Calculated properties

Sc4SeS2(10-14) surface (space group R-3m); DFT (r2SCAN); electron work function: 2.67 eV
Ti11O14(10-1) surface (space group C2/m); DFT (r2SCAN); electron work function: 2.39 eV
ScZr2Si2(100) surface (space group P4/mbm); DFT (r2SCAN); electron work function: 3.55 eV
Ti4GeSi3(011) surface (space group P2_1/m); DFT (PBEsol); electron work function: 4.16 eV
ZrZn2Ge(111) surface (space group P4/mmm); DFT (r2SCAN); electron work function: 4.39 eV
hcp Zn (space group P63/mmc), (11-20) surface; r2SCAN+rVV10; electron work function: 4.23 eV; vs experimental value: Zn (hcp, P63/mmc): work function 4.24 eV (polycrystal)
Ru3Si(001) surface (space group P4/mmm); DFT (r2SCAN); electron work function: 4.66 eV
Mo6Ni7 (space group R-3m), (01-12) surface; DFT (r2SCAN); electron work function: 4.58 eV